| formula | case | method | remark | smallest pseudocubic lattice constant [Å] | middle pseudocubic lattice parameter [Å] | largest pseudocubic lattice parameter [Å] |
|---|---|---|---|---|---|---|
| calcium-doped Hf0.5Zr0.5O2, antipolar orthorhombic phase (Pbca), 3.12% of cation sites doped, 1.56% of oxygen sites vacant as compensation | clamped to the polar phase's (001) plane at -1% biaxial strain, in its own lowest orientation, one quasi-random Zr16Hf15CaO63 cell | DFT (LDA) | not checked against measurements | 4.951 | 5.065 | 5.147 |